DFT results

Task: estimate the r2SCAN meta-GGA result for tetragonal Ba$_2$AgZn$_3$Ge$_4$ (P$\bar{4}$m2).
Answer: d$_{NN}$(Zn–Ge) 2.58 Å, d$_{NN}$(Ag–Ge) 2.67 Å and d$_{NN}$(Ba–Ge) 3.45 Å

Task: estimate the r2SCAN meta-GGA result for monoclinic SrMg$_{11}$Pd (C2/m).
Answer: B$_0$ 41 GPa

Q: What does r2SCAN meta-GGA give for tetragonal CaLaSn (I4/mmm)?
A: The B$_0$ is 44 GPa.

Task: estimate the r2SCAN meta-GGA result for hexagonal TiRhIn (P$\bar{6}$2m).
Answer: absolute value of eQV_zz/h at the indium nucleus 239 MHz and highest-frequency In NQR line 39.4 MHz

Q: What does r2SCAN shifted to the HSE06 gap + spin-orbit coupling give for trigonal Ba$_3$Bi$_2$WO$_9$ (P$\bar{3}$c1)?
A: The n(E ⊥ c) at 589 nm is 2.70 and the c-axis refractive index at 589 nm is 2.61.

Task: estimate the r2SCAN+rVV10 result for Na2Cu(CO3)2·3H2O (P21/c).
Answer: N$_v$ at 300 K 1.4e+21 cm⁻³, separation of the two highest valence bands in the VBM spin channel 0.00 eV and absolute VBM↑–VBM↓ separation 0.00 eV

Q: What does r2SCAN meta-GGA give for tetragonal YCo$_2$P$_2$ (P4/nmm)?
A: The Im ε$_{inter}$ at ħω = 3 eV is 10 and the Im ε$_{inter}$ at ħω = 5 eV is 9.0.

Task: estimate the r2SCAN+rVV10 shifted to the HSE06 gap result for monoclinic C$_4$H$_{12}$F$_{10}$N$_2$Th$_2$ (P2$_1$/c).
Answer: RI (long-wavelength limit) 1.57, high-frequency dielectric constant 2.46, n(589 nm) 1.58, birefringence in the long-wavelength limit 0.012, birefringence at 589 nm 0.012 and V$_d$ 94

Task: estimate the r2SCAN meta-GGA result for cubic LaRuGa$_3$ (Pm$\bar{3}$m).
Answer: electron occupation of the 4s subshell per gallium atom 1.1, centre of gravity of the occupied Ga 4s states with respect to the Fermi energy -6.19 eV, electron occupation of the 4p subshell per gallium atom 2.0 and centre of gravity of the occupied Ga 4p states with respect to the Fermi energy -2.99 eV

Q: What does r2SCAN + spin-orbit coupling give for hexagonal Ca$_3$Si$_4$ (P6$_3$/m)?
A: The valence-band spin splitting is 0.00 meV, the valence-band spin-splitting strength α$_v$ is 0.00 eV Å, the energy separation of the spin-split conduction bands is 0.00 meV and the spin-splitting strength α in the conduction band is 0.00 eV Å.

Q: What does r2SCAN+rVV10 give for C20H22Br2I2N8O4S2 (P-1)?
A: The energy above the ground-state hull is 239 meV per atom, the E$_{coh}$ is 4.65 eV per atom, the ρ is 2.22 g/cm³ and the formation enthalpy with spin-orbit coupling is -0.191 eV per atom.

Task: estimate the r2SCAN meta-GGA result for alpha-sodium aluminum dioxide.
Answer: conduction-band effective mass 0.42 m_e